First-principles data

[r2SCAN+rVV10] HfTiMnRh (P4mm), (110) surface, 4.4 Å film (remark: doubtful): magnetization M = 0.48 μ_B/atom
[PBEsol] tetragonal Mn5FeCo4(110) surface (P4/mmm, No. 123), film 4.0 angstroms in thickness (remark: doubtful): magnetization M = 1.65 μ_B/atom
[PBEsol] hexagonal ZrFe6Ge6(10-11) surface (P6/mmm, No. 191), film 7.6 angstroms in thickness (remark: not the ground state): magnetization M = 0.79 μ_B/atom
[optPBE-vdW] tetragonal ScTi4In5(101) surface (P4/mmm, No. 123), film 11.9 angstroms in thickness (remark: doubtful): magnetization M = 0.13 μ_B/atom
[r2SCAN] orthorhombic perovskite SmRhO3: magnetization M = 1.00 μ_B/atom
[r2SCAN] BaSr2FeO5, (010) slab, thickness: approx. 12 Å, indexing: ordered cell: magnetization M = 0.44 μ_B/atom
[HSE06] tetragonal FeCo5(110) surface (P4/mmm, No. 123), film 6.9 angstroms in thickness (remark: doubtful: the cells may be in different spin or electronic states, so their differences needn't come from the stated change): magnetization M = 2.11 μ_B/atom
[PBEsol] RuCoAl (Cmcm), (001) surface, 10.6 Å film: magnetization M = 0.69 μ_B/atom